| crystal | symmetry | system | theory | result |
|---|---|---|---|---|
| Sc5Pt6Sn | Immm | 119Sn Mössbauer spectrum | DFT-r2SCAN | isomer shift against CaSnO3 or SnO2 (Sn) 1.71 mm/s; quadrupole splitting (Sn) -0.34 mm/s; field gradient Vzz (Sn) 3.96 ×10²¹ V/m²; field gradient's asymmetry (Sn) 0.43 |
| TlIn2SnBr5 | Cmc21 | 119Sn Mössbauer spectrum | r2SCAN+rVV10 | isomer shift against CaSnO3 or SnO2 (Sn) 4.20 mm/s; quadrupole splitting (Sn) 0.11 mm/s; field gradient Vzz (Sn) -1.17 ×10²¹ V/m²; field gradient's asymmetry (Sn) 0.77 |
| CsNaSnI6 | P312 | 119Sn Mössbauer spectrum | r2SCAN+rVV10 | isomer shift against CaSnO3 or SnO2 (Sn) 1.42 mm/s; quadrupole splitting (Sn) 0.03 mm/s; field gradient Vzz (Sn) -0.41 ×10²¹ V/m²; field gradient's asymmetry (Sn) 0.00 |
| SrLaAuSn | F-43m | 119Sn Mössbauer spectrum | DFT-r2SCAN | isomer shift against CaSnO3 or SnO2 (Sn) 1.99 mm/s; quadrupole splitting (Sn) 0.00 mm/s |
| In2Ga3Sn2 intermetallic | P-1 | 119Sn Mössbauer parameters | DFT-r2SCAN | isomer shift against CaSnO3 or SnO2 (Sn) 2.53 mm/s; quadrupole splitting (Sn) 0.37 mm/s; field gradient Vzz (Sn) -4.46 ×10²¹ V/m²; field gradient's asymmetry (Sn) 0.17 |
| Sc5Sn2 | C2/c | 119Sn Mössbauer spectrum | DFT-r2SCAN | isomer shift against CaSnO3 or SnO2 (Sn) 1.76 mm/s; quadrupole splitting (Sn) 0.78 mm/s; field gradient Vzz (Sn) -9.35 ×10²¹ V/m²; field gradient's asymmetry (Sn) 0.18 |
| Y4SnGeC | Cmcm | 119Sn Mössbauer parameters | DFT-r2SCAN | isomer shift against CaSnO3 or SnO2 (Sn) 1.73 mm/s; quadrupole splitting (Sn) 0.68 mm/s; field gradient Vzz (Sn) -8.20 ×10²¹ V/m²; field gradient's asymmetry (Sn) 0.01 |
| rhodium tin arsenide (Rh2SnAs) | P21/c | 119Sn Mössbauer parameters | DFT-r2SCAN | isomer shift against CaSnO3 or SnO2 (Sn) 1.73 mm/s; quadrupole splitting (Sn) -1.07 mm/s; field gradient Vzz (Sn) 11.9 ×10²¹ V/m²; field gradient's asymmetry (Sn) 0.74 |